Simulation summary

* rock salt AlN with Ga on 12.5% of the cation sites and Gd on 12.5% of the cation sites, stress-free, one quasi-random Al36Ga6Gd6N48 cell: DFT (PBEsol) (remark: not checked against measurements) cell parameter a 4.228 Å
* monoclinic HfO2, substitutional tungsten impurity at the hafnium site paired with a substitutional aluminum impurity at the hafnium site, charge -1, spin 1, about C1 symmetry, nucleus: Hf with 7 O at 2.02 to 2.32 Å, 3.35 Å from the atom with the most spin: r2SCAN on HSE06 geometries N↑ − N↓ in the atom's Voronoi cell 0.005 electrons
* Al(CH3)3 adsorbed on Al/Rh-terminated RhAl(110) precovered with 7.9 CH3 per nm², 1.01 nm² cell: optB88-vdW//rev-vdW-DF2 (remark: the same calculation in rev-vdW-DF2 missed its lab check on clean surfaces; an adsorbed state may be short-lived; it binds differently on the clean surface) ΔE_ads relative to the clean surface (positive = weaker adsorption) 0.76 eV
* a-In–Ga–Zn–O with cation ratio In:Ga:Zn = 3:2:1, O atom (bonded to 1 In, 1 Ga and 2 Zn; 2.73 Å from the defect) at an O vacancy with one H 2.9 Å away (charge -1; as H on metal; the missing O was bonded to 1 In, 1 Ga and 2 Zn; the metals nearest to the vacant site are Ga at 1.7 Å, In at 1.9 Å, Zn at 2.2 Å, Zn at 2.3 Å and In at 3.6 Å): LAK on r2SCAN geometries (remark: such values missed their lab check; a learned potential made the glass; it may ionize in a larger cell; metals trap two of the electrons, and in HSE06 such forms are almost never as stable as charge +1) C_Q(¹⁷O) -2.98 MHz
* MgO (Fm-3m), Cd on Mg's site, charge +1, spin 1/2, about D2h symmetry, nucleus: O with 6 Mg at 2.07 to 2.12 Å, 2.94 Å from the atom with the most spin, mean of 4 alike: PBEsol on HSE06 geometries ¹⁷O isotropic hyperfine coupling constant -0.42 MHz, anisotropic ¹⁷O hyperfine coupling constant b (A∥ = a + 2b) -1.86 MHz, ¹⁷O quadrupolar coupling constant C_Q 0.14 MHz, N↑ − N↓ in the atom's Voronoi cell 0.011 electrons
* transition state of the gas-phase protolysis YCp3 + CH3OH → Y(CH3O)Cp2 + CpH, singlet pathway: ωB97X-D3(BJ) incipient H–C bond distance 1.32 Å, BO_Mayer(H–C) of the forming bond 0.56
* amorphous In-Ga-Zn oxide (In:Ga:Zn = 1:3:6), Ga atom (with a share of the trapped electrons; neighbours O at 1.89, 1.92 and 1.93 Å; nearest metal Zn at 2.37 Å; 3.08 Å from the defect) at an O vacancy holding one H (charge -1; as H on metal; the missing O was bonded to 2 Ga and 2 Zn; nearest metals Zn at 1.8 Å, Zn at 2.2 Å, Ga at 2.7 Å, Ga at 3.1 Å and Ga at 3.4 Å): HSE06 on r2SCAN geometries (remark: such values missed their lab check; a learned potential made the glass; it may ionize in a larger cell; metals trap two of the electrons, and in HSE06 such forms are almost never as stable as charge +1) ⁷¹Ga quadrupolar coupling constant C_Q -23.0 MHz, asymmetry parameter of the nuclear quadrupole interaction 0.35
* Al_W with an adjacent S vacancy in freestanding single-layer 2H-WS2: r2SCAN+rVV10 (remark: not checked against measurements) pair binding energy (positive = bound) for neutral defects 1.22 eV
* O vacancy near the interface of ZrO2/SiO2 on Si(001), a-ZrO2, 1.8 Å from interface 3 = 2nd SiO2/ZrO2 interface, 3×Zr coordination: r2SCAN meta-GGA (remark: one site in one model; a lower structure may be missing; the same calculation in HSE06 missed its lab check) effective correlation energy U_eff at charge state +1 0.32 eV
* a-In–Ga–Zn–O with cation ratio In:Ga:Zn = 1:4:1, interstitial H (charge 0; as H on metal; nearest metals Zn at 2.0 Å, Ga at 2.1 Å, Ga at 2.6 Å, Ga at 2.9 Å and Ga at 3.2 Å): HSE06 hybrid DFT (remark: not checked against measurements; a learned potential made the glass) energy relative to the mean of the two neighbouring charge states, positive if this form is never stable, counting only the hydride at -1 2.25 eV
* HfZrO4 (Pc), missing oxygen atom paired with a substitutional carbon impurity at the oxygen site, polar orthorhombic phase, Hf and Zr in alternate (001) planes, charge +3, at a 3-fold site of O, C1 symmetry, local vibrational mode: the only one, mainly a stretch of O-C: HSE06 at r2SCAN's lattice (remark: its lab check passed, but had no case like this) harmonic frequency 1066 cm^-1
* a-In–Ga–Zn–O with cation ratio In:Ga:Zn = 4:2:3, In atom (neighbours O at 2.17, 2.18, 2.21, 2.21, 2.29 and 2.30 Å; nearest metal Zn at 3.02 Å; 7.31 Å from the defect) at an O vacancy holding one H (charge 0; as H on metal; the missing O was bonded to 3 In; nearest metals In at 2.1 Å, In at 2.2 Å, In at 2.3 Å, Ga at 3.0 Å and Zn at 3.4 Å): r2SCAN meta-GGA (remark: a learned potential made the glass; it may ionize in a larger cell; this form is never the stable one in HSE06) atomic s spin population ρ_s in the PAW sphere 0.004 electrons, p-orbital spin population in the atom's PAW sphere 0.001 electrons, on-site d spin population (PAW sphere) 0.000 electrons